Calculations on [Sr(C2H7O7P2)(H2O)7]+ (solvent: water) (capped square antiprismatic, singlet, ligand bound by 2 phosphoryl O, protonated at alcohol O and phosphoryl O ×3; ligand, in any protonation state: 1-hydroxyethane-1,1-diphosphonate) with ωB97M-V/SMD//B3LYP-D4 with no outer waters yield a lowest Wiberg bond order from Sr to the ligand's phosphoryl O of 0.05, a highest Wiberg bond order from Sr to the ligand's phosphoryl O of 0.06 and a highest Wiberg bond order from Sr to water of 0.05.